DFT results

Task: estimate the PBEsol result for the band of the O-H stretch of hydrogen-bonded OH bonded to Si (one mode per cell) at the reacting site before the step O-Hf(OMe)3* → O-HfH(OMe)2* + H2C=O (earlier: Hf(OMe)4 monomer binds at O-H and loses OMe as MeOH) on α-cristobalite SiO2(101) with a single-silanol density of 4.9 nm⁻² (1.6 nm² cell) (remark: such values missed their lab check in r2SCAN+rVV10).
Answer: harmonic wavenumber 3215 cm-1